Computed values

[PBEsol] TiZr2CrN4 (titanium zirconium chromium nitride) [R3m, no. 160]: volume per atom = 10.3 Å3/atom
[r2SCAN+rVV10] TaSn2PtS8 (tantalum tin platinum sulfide) [P3m1, no. 156]: ΔHf = -0.70 eV atom⁻¹